Computed values

formula, space group, method, volume [Å³/atom]
rhombohedral ordered ZrGe0.5Si1.5N4, "R-3m, No. 166", PET-OMat-S (machine-learned potential), 10.6